First-principles data

DFT-r2SCAN gives Ga3Al2N4Sb (R3m) (remark: without LO-TO splitting) a highest phonon wavenumber at q = 0 (without LO–TO splitting) of 791 cm⁻¹.
optB86b-vdW predicts that ScAgIn (Amm2) (remark: doubtful: it includes the strain energy of another functional's geometry) has an E_f of -0.3 eV per atom.